First-principles data

r²SCAN ΔSCF on r²SCAN+rVV10 geometries predicts that an O atom (bonded to S) of intact adsorbed MeSO3H on bare TiN(100) (coverage 0.86 per nm²) (remark: not checked against measurements; at best metastable, as a reacted form is lower) has an initial-state part of the O 1s shift (relative to O bonded to S in gaseous MeSO3H, after adding the adsorbate-free surface's work function) of 0.84 eV.

r²SCAN+rVV10 gives WF6 on β-Si3N4(0001) (6.0 F/nm², 6.0 NH/nm²) (coverage 0.67 per nm², intact) (remark: not checked against measurements) an adsorption energy (negative if bound) of -0.38 eV.

transition-state theory on r²SCAN-D4//PBE0-D3(BJ) gives the gas-phase reaction ZrCl3(NEtMe) → ZrHCl3 + MeN=CHMe (remark: not checked against measurements; the saddle lies below the separated products) a log10 of the high-pressure rate constant in s⁻¹ (200 °C) of -5.7, a log10 of the high-pressure rate constant in s⁻¹ (300 °C) of -2.1 and a log10 of the high-pressure rate constant in s⁻¹ (400 °C) of 0.2.

r²SCAN predicts that an N dangling bond (backed by three Ga) with S in place of the N near the interface of Al2O3 on Al0.25Ga0.75N(0001) (1.2 Å into the Al0.25Ga0.75N from interface 2, the N face, (000-1), of Al0.25Ga0.75N against Al2O3) (remark: one site in one model; shallow levels aren't counted) has a stable charge across the gap of Al0.25Ga0.75N of 0.00 e.

r²SCAN+rVV10//rev-vdW-DF2 predicts that SiCl2N(CH3)2 adsorbed on Si/Ti-terminated C54-TiSi2(131) (axes a < b < c) (remark: the same calculation in rev-vdW-DF2 missed its lab check; some starts fell apart, so it may be short-lived) has a formation energy (against CH4(g), NH3(g), SiH4(g), HCl(g) and H2(g)) of -2.28 eV.

HSE predicts that an interstitial hydrogen atom in zinc-blende aluminum phosphide has a transition level above valence band (+1/-1) of 1.37 eV and a transition level below conduction band (+1/-1) of 0.92 eV.

DD-r²SCAN gives N on O's site next to interstitial Li in monoclinic HfO2 [P21/c] (in its lowest form at each charge) (remark: the pair may not be bound; the supercell may bias an open shell's anisotropy; not checked against measurements) a slope of the formation energy with tensile biaxial strain in the (001) plane (charge +3, Fermi level at the valence band top) of -81 meV/% and a slope of the formation energy with tensile strain under uniaxial stress along [100] (charge +3, Fermi level at the valence band top) of 29 meV/%.

HSE06 on r²SCAN geometries gives an H atom (neighbours Zn at 1.70 Å (which has 3 O), Ga at 1.99 Å (2 O), In at 2.14 Å (5 O); nearest O at 2.69 and 2.88 Å) at an O vacancy holding one H (charge -1; as H on metal; the missing O was bonded to 1 In, 1 Ga and 1 Zn; nearest metals Zn at 1.9 Å, In at 2.2 Å, Ga at 2.4 Å, Ga at 3.0 Å and Ga at 3.4 Å) in amorphous mixed oxide of indium, gallium and zinc in the atomic proportions 2:1:1 (remark: such values missed their lab check, which had only other elements; a learned potential made the glass; metals trap two of the electrons, and in HSE06 such forms are almost never as stable as charge +1; includes a lasting rearrangement of the glass) a quadrupole coupling C_Q of ²H of 0.039 MHz and a field-gradient asymmetry η of 0.83.